First-principles data

[r2SCAN with semicore states] a-InGaZnO₄ (low density, 4.75 g/cc), Ga atom (bonded to 4 O at 1.81 to 1.86 Å), defect-free, quenched sample 5 (remark: such values missed their lab check; a learned potential made the glass): ⁷¹Ga quadrupolar coupling constant C_Q = 16.0 MHz
[harmonic transition-state theory on optB88-vdW//rev-vdW-DF2] surface reaction MoCl₄_ads + H_ads → MoCl₃_ads + HCl_ads on Si-terminated tetragonal MoSi₂(112) (remark: the same calculation in rev-vdW-DF2 missed its lab check on barriers; the barrier may be too low, as DFT didn't follow the whole path): log10 of the forward reaction rate per site in s⁻¹ at unit coverages and 200 °C = -2.1, log10 of the forward reaction rate per site in s⁻¹ at unit coverages and 300 °C = 0.6, log10 of the forward reaction rate per site in s⁻¹ at unit coverages and 400 °C = 2.5, log10 of the backward rate constant in site⁻¹ s⁻¹ at 300 °C and unit coverages = -2.3
[PBE0-D3(BJ)//ωB97X-D3(BJ)] production of CF₃⁻ plus SiF₂ by dissociative attachment of a free electron to vapor-phase Si(CF₃)F₂ (remark: not checked against measurements): thermodynamic energy threshold E_thr at 0 K = -0.02 eV
[r2SCAN+rVV10] Cu(111) with an adatom, reaction Cu* + HCl(g) + 2 PMe3(g) → CuCl(PMe3)2(g) + 0.5 H2(g) at the added Cu atom (originally bonded to 3 Cu), 1.37 nm² cell (remark: not checked against measurements): net reaction energy per atom removed = -2.11 eV
[HSE06-D3//r2SCAN+rVV10] Ta(NtBu)(NEt2)3 adsorbed on a free monolayer of MoS2, coverage 0.72 per nm², intact (remark: not checked against measurements): E_slab+ads − E_slab − E_ads,free = -1.45 eV
[r²SCAN] alpha-gallium nitride, Pb atom occupying a Ga lattice site, charge +1: on-site IFC of Pb (softest axis) = 21.3 eV/Å², middle eigenvalue of the on-site force-constant matrix of Pb = 22.4 eV/Å², Pb self-force constant along the stiffest principal axis = 22.4 eV/Å²
[r2SCAN+rVV10] single Cu adatom on bare α-quartz SiO2(0001), closed by siloxane bridges (remark: this method missed its lab check on barriers): lowest hopping diffusion barrier = 0.092 eV, hopping diffusion barrier along the second easiest direction = 0.095 eV
[r2SCAN+rVV10] wurtzite AlN containing 8.33 at.% gallium relative to total cations, stress-free, one quasi-random Al44Ga4N48 cell: effective coordination number around Al = 4.0, average bond length of Al = 1.889 Å, effective coordination number around Ga = 4.0, average bond length of Ga = 1.941 Å, effective coordination number around N = 4.0, average bond length of N = 1.893 Å
[LAK + Boltzmann transport with a constant mean free path] orthorhombic NiSnY (Pnma, No. 62), r2SCAN structure, axes b < a < c (remark: the same calculation in r2SCAN missed its lab check; so anisotropic that a polycrystal's value can lie far from the mean): 1/(e·abs(mean RH)) at 295 K = 2.40 ×10²² cm⁻³, carrier Hall mobility normalised to a mean free path of 1 nm at 295 K = 1.47 cm²/Vs
[HSE06 on r2SCAN geometries] amorphous indium gallium zinc oxide with an atomic ratio of In:Ga:Zn = 1:1:2, O atom (neighbours Zn at 1.81 Å (which has 3 O), Zn at 1.97 Å (4 O), In at 2.08 Å (4 O); 3.97 Å from the defect) at an O vacancy holding one H (charge 0; as H on metal; the missing O was bonded to 3 In and 1 Zn; nearest metals Zn at 1.9 Å, In at 2.2 Å, In at 2.8 Å, In at 3.4 Å and Zn at 3.8 Å) (remark: not checked against measurements; a learned potential made the glass; this form is never the stable one in HSE06): oxygen-17 isotropic hyperfine coupling (HFC) = -50.6 MHz, oxygen-17 principal hyperfine parameter A of smallest magnitude = -28.2 MHz, ¹⁷O hyperfine tensor eigenvalue of second-largest magnitude = -28.8 MHz, largest-magnitude principal component of the oxygen-17 hyperfine interaction = -94.8 MHz
[r2SCAN on HSE06 geometries] monoclinic HfO2 (P21/c), S on O's site, charge +1, spin 1/2, on the O site with 3 Hf at a mean 2.08 Å, about C1 symmetry, nucleus: O with 3 Hf at 2.06 to 2.15 Å, 3.0 Å from the atom with the most spin (remark: this charge is never the stable one): quadrupolar coupling constant χ of oxygen-17 = 1.69 MHz, Voronoi atomic spin population ρ = 0.028 electrons
[r2SCAN + Landauer transport] the CsCl-type RhAl(110) / about 10 Å of melt-quenched TiN / CsCl-type RhAl(110) junction, the lowest in energy of 3 small samples, listed from the bottom up, close-packed rows parallel (remark: this method missed its lab check on sharp joins of pure metals; a learned potential made the glass): Sharvin-corrected specific resistance = 10.8 fΩ m², electron reflection coefficient R (mean) = 81.8 %, conductance per area from the Landauer formula = 0.07575 ×10¹⁵ S/m²